Calculated properties

GaAlO3 in R-3, temperature: 300
functional: Boltzmann equation in PET-MAD, on a structure that the potential relaxed and DFT didn't
mean lattice thermal conductivity at 300 K by the Boltzmann equation in a learned potential: 15.16 W/(m K)
lattice thermal conductivity in its best direction at 300 K by the Boltzmann equation in a learned potential: 16.75 W/(m K)
lattice thermal conductivity in its worst direction at 300 K by the Boltzmann equation in a learned potential: 14.37 W/(m K)
ratio of the best direction's lattice thermal conductivity to the worst's at 300 K by the Boltzmann equation in a learned potential: 1.17
mean lattice thermal conductivity with one isotope of each element at 300 K by the Boltzmann equation in a learned potential: 15.28 W/(m K)
mean width of the phonons, as a share of their frequency, at 300 K by the Boltzmann equation in a learned potential: 1.34 %

ZnBe4Te5 in I-4m2, temperature: 300
functional: Boltzmann equation in PET-MAD, on a structure that the potential relaxed and DFT didn't
mean lattice thermal conductivity at 300 K by the Boltzmann equation in a learned potential: 27.15 W/(m K)
lattice thermal conductivity in its best direction at 300 K by the Boltzmann equation in a learned potential: 31.93 W/(m K)
lattice thermal conductivity in its worst direction at 300 K by the Boltzmann equation in a learned potential: 17.59 W/(m K)
ratio of the best direction's lattice thermal conductivity to the worst's at 300 K by the Boltzmann equation in a learned potential: 1.82
mean lattice thermal conductivity with one isotope of each element at 300 K by the Boltzmann equation in a learned potential: 32.35 W/(m K)
mean width of the phonons, as a share of their frequency, at 300 K by the Boltzmann equation in a learned potential: 0.50 %

Bi2Se2O9 in P-1, temperature: 300
functional: Boltzmann equation in PET-MAD, on a structure that the potential relaxed and DFT didn't
mean lattice thermal conductivity at 300 K by the Boltzmann equation in a learned potential: 0.71 W/(m K)
lattice thermal conductivity in its best direction at 300 K by the Boltzmann equation in a learned potential: 0.82 W/(m K)
lattice thermal conductivity in its worst direction at 300 K by the Boltzmann equation in a learned potential: 0.58 W/(m K)
ratio of the best direction's lattice thermal conductivity to the worst's at 300 K by the Boltzmann equation in a learned potential: 1.41
mean lattice thermal conductivity with one isotope of each element at 300 K by the Boltzmann equation in a learned potential: 0.71 W/(m K)
mean width of the phonons, as a share of their frequency, at 300 K by the Boltzmann equation in a learned potential: 5.60 %

LiNaKP in R3m, temperature: 300
functional: Boltzmann equation in PET-MAD, on a structure that the potential relaxed and DFT didn't
mean lattice thermal conductivity at 300 K by the Boltzmann equation in a learned potential: 1.79 W/(m K)
lattice thermal conductivity in its best direction at 300 K by the Boltzmann equation in a learned potential: 2.13 W/(m K)
lattice thermal conductivity in its worst direction at 300 K by the Boltzmann equation in a learned potential: 1.11 W/(m K)
ratio of the best direction's lattice thermal conductivity to the worst's at 300 K by the Boltzmann equation in a learned potential: 1.91
mean lattice thermal conductivity with one isotope of each element at 300 K by the Boltzmann equation in a learned potential: 1.80 W/(m K)
mean width of the phonons, as a share of their frequency, at 300 K by the Boltzmann equation in a learned potential: 3.60 %

SbAsTe3 in R3m, temperature: 300
functional: Boltzmann equation in PET-MAD, on a structure that the potential relaxed and DFT didn't
mean lattice thermal conductivity at 300 K by the Boltzmann equation in a learned potential: 1.22 W/(m K)
lattice thermal conductivity in its best direction at 300 K by the Boltzmann equation in a learned potential: 1.61 W/(m K)
mean lattice thermal conductivity with one isotope of each element at 300 K by the Boltzmann equation in a learned potential: 1.22 W/(m K)
mean width of the phonons, as a share of their frequency, at 300 K by the Boltzmann equation in a learned potential: 5.90 %
share of the lattice thermal conductivity that is tunnelling between modes at 300 K by the Boltzmann equation in a learned potential: 19.00 %
share of the heat-carrying phonons' scattering that is by four-phonon collisions at 300 K by the Boltzmann equation in a learned potential: 9.0 %

Hf2ZrN4 in R-3m, temperature: 300
functional: Boltzmann equation in PET-MAD, on a structure that the potential relaxed and DFT didn't
mean lattice thermal conductivity at 300 K by the Boltzmann equation in a learned potential: 5.03 W/(m K)
lattice thermal conductivity in its best direction at 300 K by the Boltzmann equation in a learned potential: 5.37 W/(m K)
lattice thermal conductivity in its worst direction at 300 K by the Boltzmann equation in a learned potential: 4.33 W/(m K)
ratio of the best direction's lattice thermal conductivity to the worst's at 300 K by the Boltzmann equation in a learned potential: 1.24
mean lattice thermal conductivity with one isotope of each element at 300 K by the Boltzmann equation in a learned potential: 5.04 W/(m K)
mean width of the phonons, as a share of their frequency, at 300 K by the Boltzmann equation in a learned potential: 4.41 %

AlNaSi3As2 in R3m, temperature: 300
functional: Boltzmann equation in PET-MAD, on a structure that the potential relaxed and DFT didn't
mean lattice thermal conductivity at 300 K by the Boltzmann equation in a learned potential: 10.06 W/(m K)
lattice thermal conductivity in its best direction at 300 K by the Boltzmann equation in a learned potential: 14.39 W/(m K)
lattice thermal conductivity in its worst direction at 300 K by the Boltzmann equation in a learned potential: 1.39 W/(m K)
ratio of the best direction's lattice thermal conductivity to the worst's at 300 K by the Boltzmann equation in a learned potential: 10.36
mean lattice thermal conductivity with one isotope of each element at 300 K by the Boltzmann equation in a learned potential: 10.19 W/(m K)
mean width of the phonons, as a share of their frequency, at 300 K by the Boltzmann equation in a learned potential: 0.85 %

Be2MgY2Si2O10 in P2_1/c, temperature: 300
functional: Boltzmann equation in PET-MAD, on a structure that the potential relaxed and DFT didn't
mean lattice thermal conductivity at 300 K by the Boltzmann equation in a learned potential: 6.55 W/(m K)
lattice thermal conductivity in its best direction at 300 K by the Boltzmann equation in a learned potential: 7.90 W/(m K)
lattice thermal conductivity in its worst direction at 300 K by the Boltzmann equation in a learned potential: 5.21 W/(m K)
ratio of the best direction's lattice thermal conductivity to the worst's at 300 K by the Boltzmann equation in a learned potential: 1.52
mean lattice thermal conductivity with one isotope of each element at 300 K by the Boltzmann equation in a learned potential: 6.57 W/(m K)
mean width of the phonons, as a share of their frequency, at 300 K by the Boltzmann equation in a learned potential: 1.28 %

ScLiSeS in P3m1, temperature: 300, grain: 20
functional: Boltzmann equation in PET-MAD, on a structure that the potential relaxed and DFT didn't
mean lattice thermal conductivity at 300 K by the Boltzmann equation in a learned potential: 9.99 W/(m K)
lattice thermal conductivity in its best direction at 300 K by the Boltzmann equation in a learned potential: 11.83 W/(m K)
lattice thermal conductivity in its worst direction at 300 K by the Boltzmann equation in a learned potential: 6.29 W/(m K)
ratio of the best direction's lattice thermal conductivity to the worst's at 300 K by the Boltzmann equation in a learned potential: 1.88
mean lattice thermal conductivity with one isotope of each element at 300 K by the Boltzmann equation in a learned potential: 10.25 W/(m K)
mean width of the phonons, as a share of their frequency, at 300 K by the Boltzmann equation in a learned potential: 1.41 %

La4O5Te in P-3m1, temperature: 300
functional: Boltzmann equation in PET-MAD, on a structure that the potential relaxed and DFT didn't
mean lattice thermal conductivity at 300 K by the Boltzmann equation in a learned potential: 2.16 W/(m K)
lattice thermal conductivity in its best direction at 300 K by the Boltzmann equation in a learned potential: 2.19 W/(m K)
lattice thermal conductivity in its worst direction at 300 K by the Boltzmann equation in a learned potential: 2.12 W/(m K)
ratio of the best direction's lattice thermal conductivity to the worst's at 300 K by the Boltzmann equation in a learned potential: 1.03
mean lattice thermal conductivity with one isotope of each element at 300 K by the Boltzmann equation in a learned potential: 2.17 W/(m K)
mean width of the phonons, as a share of their frequency, at 300 K by the Boltzmann equation in a learned potential: 4.05 %

Zr4O5N2 in Cc, temperature: 300
functional: Boltzmann equation in PET-MAD, on a structure that the potential relaxed and DFT didn't
mean lattice thermal conductivity at 300 K by the Boltzmann equation in a learned potential: 3.99 W/(m K)
lattice thermal conductivity in its best direction at 300 K by the Boltzmann equation in a learned potential: 4.45 W/(m K)
lattice thermal conductivity in its worst direction at 300 K by the Boltzmann equation in a learned potential: 3.52 W/(m K)
ratio of the best direction's lattice thermal conductivity to the worst's at 300 K by the Boltzmann equation in a learned potential: 1.26
mean lattice thermal conductivity with one isotope of each element at 300 K by the Boltzmann equation in a learned potential: 4.00 W/(m K)
mean width of the phonons, as a share of their frequency, at 300 K by the Boltzmann equation in a learned potential: 2.96 %

Al2Zr2GeB2O12 in C2, temperature: 300
functional: Boltzmann equation in PET-MAD, on a structure that the potential relaxed and DFT didn't
mean lattice thermal conductivity at 300 K by the Boltzmann equation in a learned potential: 8.55 W/(m K)
lattice thermal conductivity in its best direction at 300 K by the Boltzmann equation in a learned potential: 10.20 W/(m K)
lattice thermal conductivity in its worst direction at 300 K by the Boltzmann equation in a learned potential: 7.25 W/(m K)
ratio of the best direction's lattice thermal conductivity to the worst's at 300 K by the Boltzmann equation in a learned potential: 1.41
mean lattice thermal conductivity with one isotope of each element at 300 K by the Boltzmann equation in a learned potential: 8.68 W/(m K)
mean width of the phonons, as a share of their frequency, at 300 K by the Boltzmann equation in a learned potential: 1.25 %

RhRu3Nb4Li3Ge4 in P-43m, temperature: 300
functional: Boltzmann equation in PET-MAD, on a structure that the potential relaxed and DFT didn't
mean lattice thermal conductivity at 300 K by the Boltzmann equation in a learned potential: 10.93 W/(m K)
lattice thermal conductivity in its best direction at 300 K by the Boltzmann equation in a learned potential: 10.93 W/(m K)
lattice thermal conductivity in its worst direction at 300 K by the Boltzmann equation in a learned potential: 10.93 W/(m K)
ratio of the best direction's lattice thermal conductivity to the worst's at 300 K by the Boltzmann equation in a learned potential: 1.00
mean lattice thermal conductivity with one isotope of each element at 300 K by the Boltzmann equation in a learned potential: 11.48 W/(m K)
mean width of the phonons, as a share of their frequency, at 300 K by the Boltzmann equation in a learned potential: 0.72 %

V2CaO6 in C2/m, temperature: 300
functional: Boltzmann equation in PET-MAD, on a structure that the potential relaxed and DFT didn't
mean lattice thermal conductivity at 300 K by the Boltzmann equation in a learned potential: 2.97 W/(m K)
lattice thermal conductivity in its best direction at 300 K by the Boltzmann equation in a learned potential: 5.13 W/(m K)
lattice thermal conductivity in its worst direction at 300 K by the Boltzmann equation in a learned potential: 1.41 W/(m K)
ratio of the best direction's lattice thermal conductivity to the worst's at 300 K by the Boltzmann equation in a learned potential: 3.64
mean lattice thermal conductivity with one isotope of each element at 300 K by the Boltzmann equation in a learned potential: 2.98 W/(m K)
mean width of the phonons, as a share of their frequency, at 300 K by the Boltzmann equation in a learned potential: 6.00 %

CaGe2B2O8 in P-3, temperature: 300
functional: Boltzmann equation in PET-MAD, on a structure that the potential relaxed and DFT didn't
mean lattice thermal conductivity at 300 K by the Boltzmann equation in a learned potential: 3.20 W/(m K)
lattice thermal conductivity in its best direction at 300 K by the Boltzmann equation in a learned potential: 3.41 W/(m K)
lattice thermal conductivity in its worst direction at 300 K by the Boltzmann equation in a learned potential: 2.79 W/(m K)
ratio of the best direction's lattice thermal conductivity to the worst's at 300 K by the Boltzmann equation in a learned potential: 1.22
mean lattice thermal conductivity with one isotope of each element at 300 K by the Boltzmann equation in a learned potential: 3.24 W/(m K)
mean width of the phonons, as a share of their frequency, at 300 K by the Boltzmann equation in a learned potential: 4.50 %

Mo3W3Cs2Se6 in P-6, temperature: 300
functional: Boltzmann equation in PET-MAD, on a structure that the potential relaxed and DFT didn't
mean lattice thermal conductivity at 300 K by the Boltzmann equation in a learned potential: 1.87 W/(m K)
lattice thermal conductivity in its best direction at 300 K by the Boltzmann equation in a learned potential: 4.71 W/(m K)
lattice thermal conductivity in its worst direction at 300 K by the Boltzmann equation in a learned potential: 0.45 W/(m K)
ratio of the best direction's lattice thermal conductivity to the worst's at 300 K by the Boltzmann equation in a learned potential: 10.39
mean lattice thermal conductivity with one isotope of each element at 300 K by the Boltzmann equation in a learned potential: 1.92 W/(m K)
mean width of the phonons, as a share of their frequency, at 300 K by the Boltzmann equation in a learned potential: 1.83 %

La2BaSi2O8 in P3, temperature: 300
functional: Boltzmann equation in PET-MAD, on a structure that the potential relaxed and DFT didn't
mean lattice thermal conductivity at 300 K by the Boltzmann equation in a learned potential: 0.66 W/(m K)
lattice thermal conductivity in its best direction at 300 K by the Boltzmann equation in a learned potential: 0.86 W/(m K)
lattice thermal conductivity in its worst direction at 300 K by the Boltzmann equation in a learned potential: 0.56 W/(m K)
ratio of the best direction's lattice thermal conductivity to the worst's at 300 K by the Boltzmann equation in a learned potential: 1.54
mean lattice thermal conductivity with one isotope of each element at 300 K by the Boltzmann equation in a learned potential: 0.66 W/(m K)
mean width of the phonons, as a share of their frequency, at 300 K by the Boltzmann equation in a learned potential: 7.23 %

BaSiO3 in C2/c, temperature: 300
functional: Boltzmann equation in PET-MAD, on a structure that the potential relaxed and DFT didn't
mean lattice thermal conductivity at 300 K by the Boltzmann equation in a learned potential: 2.45 W/(m K)
lattice thermal conductivity in its best direction at 300 K by the Boltzmann equation in a learned potential: 2.60 W/(m K)
lattice thermal conductivity in its worst direction at 300 K by the Boltzmann equation in a learned potential: 2.33 W/(m K)
ratio of the best direction's lattice thermal conductivity to the worst's at 300 K by the Boltzmann equation in a learned potential: 1.12
mean lattice thermal conductivity with one isotope of each element at 300 K by the Boltzmann equation in a learned potential: 2.46 W/(m K)
mean width of the phonons, as a share of their frequency, at 300 K by the Boltzmann equation in a learned potential: 2.05 %

CuBi2O4 in P4/ncc, temperature: 300
functional: Boltzmann equation in PET-MAD, on a structure that the potential relaxed and DFT didn't
mean lattice thermal conductivity at 300 K by the Boltzmann equation in a learned potential: 3.61 W/(m K)
lattice thermal conductivity in its best direction at 300 K by the Boltzmann equation in a learned potential: 3.93 W/(m K)
lattice thermal conductivity in its worst direction at 300 K by the Boltzmann equation in a learned potential: 3.45 W/(m K)
ratio of the best direction's lattice thermal conductivity to the worst's at 300 K by the Boltzmann equation in a learned potential: 1.14
mean lattice thermal conductivity with one isotope of each element at 300 K by the Boltzmann equation in a learned potential: 3.61 W/(m K)
mean width of the phonons, as a share of their frequency, at 300 K by the Boltzmann equation in a learned potential: 3.20 %

SrTeO3 in C2/m, temperature: 300
functional: Boltzmann equation in PET-MAD, on a structure that the potential relaxed and DFT didn't
mean lattice thermal conductivity at 300 K by the Boltzmann equation in a learned potential: 0.93 W/(m K)
lattice thermal conductivity in its best direction at 300 K by the Boltzmann equation in a learned potential: 1.16 W/(m K)
lattice thermal conductivity in its worst direction at 300 K by the Boltzmann equation in a learned potential: 0.77 W/(m K)
ratio of the best direction's lattice thermal conductivity to the worst's at 300 K by the Boltzmann equation in a learned potential: 1.52
mean lattice thermal conductivity with one isotope of each element at 300 K by the Boltzmann equation in a learned potential: 0.94 W/(m K)
mean width of the phonons, as a share of their frequency, at 300 K by the Boltzmann equation in a learned potential: 4.02 %

MgTeO4 in Cmmm, temperature: 300
functional: Boltzmann equation in PET-MAD, on a structure that the potential relaxed and DFT didn't
mean lattice thermal conductivity at 300 K by the Boltzmann equation in a learned potential: 29.37 W/(m K)
lattice thermal conductivity in its best direction at 300 K by the Boltzmann equation in a learned potential: 47.04 W/(m K)
lattice thermal conductivity in its worst direction at 300 K by the Boltzmann equation in a learned potential: 11.31 W/(m K)
ratio of the best direction's lattice thermal conductivity to the worst's at 300 K by the Boltzmann equation in a learned potential: 4.16
mean lattice thermal conductivity with one isotope of each element at 300 K by the Boltzmann equation in a learned potential: 30.34 W/(m K)
mean width of the phonons, as a share of their frequency, at 300 K by the Boltzmann equation in a learned potential: 1.06 %

Sm3AsO7 in C2/m, temperature: 300
functional: Boltzmann equation in PET-OMat, on a structure that the potential relaxed and DFT didn't
mean lattice thermal conductivity at 300 K by the Boltzmann equation in a learned potential: 2.19 W/(m K)
lattice thermal conductivity in its best direction at 300 K by the Boltzmann equation in a learned potential: 2.67 W/(m K)
lattice thermal conductivity in its worst direction at 300 K by the Boltzmann equation in a learned potential: 1.67 W/(m K)
ratio of the best direction's lattice thermal conductivity to the worst's at 300 K by the Boltzmann equation in a learned potential: 1.60
mean lattice thermal conductivity with one isotope of each element at 300 K by the Boltzmann equation in a learned potential: 2.20 W/(m K)
mean width of the phonons, as a share of their frequency, at 300 K by the Boltzmann equation in a learned potential: 2.29 %

SnGaSrH in P3m1, temperature: 300
functional: Boltzmann equation in PET-MAD, on a structure that the potential relaxed and DFT didn't
mean lattice thermal conductivity at 300 K by the Boltzmann equation in a learned potential: 5.52 W/(m K)
lattice thermal conductivity in its best direction at 300 K by the Boltzmann equation in a learned potential: 6.29 W/(m K)
lattice thermal conductivity in its worst direction at 300 K by the Boltzmann equation in a learned potential: 3.98 W/(m K)
ratio of the best direction's lattice thermal conductivity to the worst's at 300 K by the Boltzmann equation in a learned potential: 1.58
mean lattice thermal conductivity with one isotope of each element at 300 K by the Boltzmann equation in a learned potential: 5.64 W/(m K)
mean width of the phonons, as a share of their frequency, at 300 K by the Boltzmann equation in a learned potential: 1.60 %

ScCuSe2 in P3m1, temperature: 300
functional: Boltzmann equation in PET-MAD, on a structure that the potential relaxed and DFT didn't
mean lattice thermal conductivity at 300 K by the Boltzmann equation in a learned potential: 3.89 W/(m K)
lattice thermal conductivity in its best direction at 300 K by the Boltzmann equation in a learned potential: 4.34 W/(m K)
lattice thermal conductivity in its worst direction at 300 K by the Boltzmann equation in a learned potential: 2.98 W/(m K)
ratio of the best direction's lattice thermal conductivity to the worst's at 300 K by the Boltzmann equation in a learned potential: 1.45
mean lattice thermal conductivity with one isotope of each element at 300 K by the Boltzmann equation in a learned potential: 3.91 W/(m K)
mean width of the phonons, as a share of their frequency, at 300 K by the Boltzmann equation in a learned potential: 3.00 %

CdCuTlSiS4 in P3_1, temperature: 300
functional: Boltzmann equation in PET-MAD, on a structure that the potential relaxed and DFT didn't
mean lattice thermal conductivity at 300 K by the Boltzmann equation in a learned potential: 0.68 W/(m K)
lattice thermal conductivity in its best direction at 300 K by the Boltzmann equation in a learned potential: 0.75 W/(m K)
lattice thermal conductivity in its worst direction at 300 K by the Boltzmann equation in a learned potential: 0.65 W/(m K)
ratio of the best direction's lattice thermal conductivity to the worst's at 300 K by the Boltzmann equation in a learned potential: 1.16
mean lattice thermal conductivity with one isotope of each element at 300 K by the Boltzmann equation in a learned potential: 0.69 W/(m K)
mean width of the phonons, as a share of their frequency, at 300 K by the Boltzmann equation in a learned potential: 6.23 %

Sc2O3 in C2/m, temperature: 300
functional: Boltzmann equation in PET-MAD, on a structure that the potential relaxed and DFT didn't
mean lattice thermal conductivity at 300 K by the Boltzmann equation in a learned potential: 8.97 W/(m K)
lattice thermal conductivity in its best direction at 300 K by the Boltzmann equation in a learned potential: 11.32 W/(m K)
lattice thermal conductivity in its worst direction at 300 K by the Boltzmann equation in a learned potential: 6.94 W/(m K)
ratio of the best direction's lattice thermal conductivity to the worst's at 300 K by the Boltzmann equation in a learned potential: 1.63
mean lattice thermal conductivity with one isotope of each element at 300 K by the Boltzmann equation in a learned potential: 8.98 W/(m K)
mean width of the phonons, as a share of their frequency, at 300 K by the Boltzmann equation in a learned potential: 2.20 %
experiment: Sc2O3 (cubic, Ia-3): thermal conductivity 18 W/(m K)

SnCdP2 in P-4m2, temperature: 300
functional: Boltzmann equation in PET-MAD, on a structure that the potential relaxed and DFT didn't
mean lattice thermal conductivity at 300 K by the Boltzmann equation in a learned potential: 20.91 W/(m K)
lattice thermal conductivity in its best direction at 300 K by the Boltzmann equation in a learned potential: 21.31 W/(m K)
lattice thermal conductivity in its worst direction at 300 K by the Boltzmann equation in a learned potential: 20.13 W/(m K)
ratio of the best direction's lattice thermal conductivity to the worst's at 300 K by the Boltzmann equation in a learned potential: 1.06
mean lattice thermal conductivity with one isotope of each element at 300 K by the Boltzmann equation in a learned potential: 22.39 W/(m K)
mean width of the phonons, as a share of their frequency, at 300 K by the Boltzmann equation in a learned potential: 0.46 %
experiment: SnCdP2 (chalcopyrite, I-42d): thermal conductivity 14 W/(m K) (300 K)

cristobalite-type BAsO4, temperature: 300
functional: Boltzmann equation in PET-MAD, on a structure that the potential relaxed and DFT didn't
mean lattice thermal conductivity at 300 K by the Boltzmann equation in a learned potential: 41.60 W/(m K)
lattice thermal conductivity in its best direction at 300 K by the Boltzmann equation in a learned potential: 43.92 W/(m K)
lattice thermal conductivity in its worst direction at 300 K by the Boltzmann equation in a learned potential: 36.94 W/(m K)
ratio of the best direction's lattice thermal conductivity to the worst's at 300 K by the Boltzmann equation in a learned potential: 1.19
mean lattice thermal conductivity with one isotope of each element at 300 K by the Boltzmann equation in a learned potential: 41.72 W/(m K)
mean width of the phonons, as a share of their frequency, at 300 K by the Boltzmann equation in a learned potential: 0.70 %

Cs3CdGaSe4 in P212121, temperature: 300
functional: Boltzmann equation in PET-MAD, on a structure that the potential relaxed and DFT didn't
mean lattice thermal conductivity at 300 K by the Boltzmann equation in a learned potential: 0.22 W/(m K)
lattice thermal conductivity in its best direction at 300 K by the Boltzmann equation in a learned potential: 0.32 W/(m K)
lattice thermal conductivity in its worst direction at 300 K by the Boltzmann equation in a learned potential: 0.16 W/(m K)
ratio of the best direction's lattice thermal conductivity to the worst's at 300 K by the Boltzmann equation in a learned potential: 1.94
mean lattice thermal conductivity with one isotope of each element at 300 K by the Boltzmann equation in a learned potential: 0.22 W/(m K)
mean width of the phonons, as a share of their frequency, at 300 K by the Boltzmann equation in a learned potential: 7.20 %

AlHg2CuTe4 in I-42m, temperature: 300
functional: Boltzmann equation in PET-MAD, on a structure that the potential relaxed and DFT didn't
mean lattice thermal conductivity at 300 K by the Boltzmann equation in a learned potential: 1.69 W/(m K)
lattice thermal conductivity in its best direction at 300 K by the Boltzmann equation in a learned potential: 1.91 W/(m K)
lattice thermal conductivity in its worst direction at 300 K by the Boltzmann equation in a learned potential: 1.25 W/(m K)
ratio of the best direction's lattice thermal conductivity to the worst's at 300 K by the Boltzmann equation in a learned potential: 1.53
mean lattice thermal conductivity with one isotope of each element at 300 K by the Boltzmann equation in a learned potential: 1.70 W/(m K)
mean width of the phonons, as a share of their frequency, at 300 K by the Boltzmann equation in a learned potential: 3.64 %

HfO2 in Pca2_1, temperature: 300
functional: Boltzmann equation in PET-OMat, on a structure that the potential relaxed and DFT didn't
mean lattice thermal conductivity at 300 K by the Boltzmann equation in a learned potential: 8.44 W/(m K)
lattice thermal conductivity in its best direction at 300 K by the Boltzmann equation in a learned potential: 8.78 W/(m K)
lattice thermal conductivity in its worst direction at 300 K by the Boltzmann equation in a learned potential: 8.27 W/(m K)
ratio of the best direction's lattice thermal conductivity to the worst's at 300 K by the Boltzmann equation in a learned potential: 1.06
mean lattice thermal conductivity with one isotope of each element at 300 K by the Boltzmann equation in a learned potential: 8.47 W/(m K)
mean width of the phonons, as a share of their frequency, at 300 K by the Boltzmann equation in a learned potential: 2.02 %
experiment: HfO2 (phase not stated): thermal conductivity 1.14 W/(m K) (298 to 698 K)

Al2ZnBeAs2Te2 in R3m, temperature: 300
functional: Boltzmann equation in PET-MAD, on a structure that the potential relaxed and DFT didn't
mean lattice thermal conductivity at 300 K by the Boltzmann equation in a learned potential: 25.37 W/(m K)
lattice thermal conductivity in its best direction at 300 K by the Boltzmann equation in a learned potential: 31.00 W/(m K)
lattice thermal conductivity in its worst direction at 300 K by the Boltzmann equation in a learned potential: 14.11 W/(m K)
ratio of the best direction's lattice thermal conductivity to the worst's at 300 K by the Boltzmann equation in a learned potential: 2.20
mean lattice thermal conductivity with one isotope of each element at 300 K by the Boltzmann equation in a learned potential: 27.12 W/(m K)
mean width of the phonons, as a share of their frequency, at 300 K by the Boltzmann equation in a learned potential: 0.53 %